## SrMgCo2Si2 (space group P-3m1)
HSEsol results
remark: doubtful
elastic modulus C$_{44}$: 42.00 GPa
ν (Hill average): 0.148
aggregate compressional wave velocity V$_P$: 5.368 km s⁻¹
transverse wave speed c$_T$ in a polycrystalline solid: 3.450 km s⁻¹
θ$_D$ from the mean sound velocity: 431.2 K

## AlHf$_4$C$_2$As (space group P$\bar{6}$m2)
MACE-MPA-0 (machine-learned potential) results
elastic modulus C$_{44}$: 108.5 GPa
ν (Hill average): 0.243
aggregate compressional wave velocity V$_P$: 5.004 km s⁻¹
transverse wave speed c$_T$ in a polycrystalline solid: 2.914 km s⁻¹
θ$_D$ from the mean sound velocity: 380.1 K

## Sc$_2$GeS (space group R$\bar{3}$m)
PET-MAD-S 1.6 (machine-learned potential) results
elastic modulus C$_{44}$: 68.79 GPa
ν (Hill average): 0.247
aggregate compressional wave velocity V$_P$: 5.925 km s⁻¹
transverse wave speed c$_T$ in a polycrystalline solid: 3.435 km s⁻¹
θ$_D$ from the mean sound velocity: 421.7 K

## W$_3$Zr$_3$Ge$_2$Si (space group P$\bar{6}$2m)
MACE-MPA-0 (machine-learned potential) results
elastic modulus C$_{44}$: 103.5 GPa
ν (Hill average): 0.286
aggregate compressional wave velocity V$_P$: 5.338 km s⁻¹
transverse wave speed c$_T$ in a polycrystalline solid: 2.924 km s⁻¹
θ$_D$ from the mean sound velocity: 376.0 K